{"compound": "dication [Ga(C9H6NO)(H2O)4]²⁺ in water", "system": "octahedral, singlet, ligand bound by 1 phenolic O and 1 ring N; ligand, in any protonation state: 8-hydroxyquinolinate", "method": "B3LYP-D4/C-PCM with no outer waters", "Ga–O bond length to the phenolic donor [Å]": 1.917, "Ga–N(ring) bond length [Å]": 2.017, "shortest Ga–Ow bond distance [Å]": 2.022, "longest Ga–O(H2O) bond [Å]": 2.065}